{"compound": "AgMoO8TeV", "space_group": "C2", "method": "HSE", "calculated least direct gap [eV]": 3.29}
{"compound": "SiSe", "space_group": "P21/c", "method": "HSE06+D3", "calculated least direct gap [eV]": 1.18, "calculated band gap with spin-orbit coupling [eV]": 1.17, "density [g/cm³]": 3.82, "energy above competing phases [meV/atom]": 44}
{"compound": "barium mercury telluride BaHgTe", "space_group": "P4/nmm", "method": "r²SCAN+rVV10", "calculated least direct gap [eV]": 1.29}
{"compound": "barium calcium telluride BaCa2Te3", "space_group": "P-3m1", "method": "HSE", "calculated least direct gap [eV]": 2.77, "calculated band gap with spin-orbit coupling [eV]": 1.74}
{"compound": "Ge12Si11", "space_group": "Pm-3n", "method": "HSE", "calculated least direct gap [eV]": 2.20, "calculated band gap with spin-orbit coupling [eV]": 2.16}
{"compound": "STeW", "space_group": "Pnnm", "method": "HSE", "calculated least direct gap [eV]": 1.42, "calculated band gap with spin-orbit coupling [eV]": 1.02}
{"compound": "ClLaLiO5TiY", "space_group": "P4/nmm", "method": "HSE", "calculated least direct gap [eV]": 3.35}
{"compound": "Li5AlO4", "space_group": "Pmmn", "method": "r²SCAN", "calculated least direct gap [eV]": 5.79}
{"compound": "gallium aluminum telluride GaAlTe2", "space_group": "P-1", "method": "r²SCAN+rVV10", "calculated least direct gap [eV]": 1.63}
{"compound": "magnesium zinc oxide Mg4Zn3O7", "space_group": "I4/mmm", "method": "HSE", "calculated least direct gap [eV]": 4.85}
{"compound": "AsNaO4Sr2", "space_group": "Pmn2_1", "method": "r²SCAN", "calculated least direct gap [eV]": 3.86}
{"compound": "potassium lanthanum fluoride", "space_group": "Pnma", "method": "HSE", "calculated least direct gap [eV]": 9.41}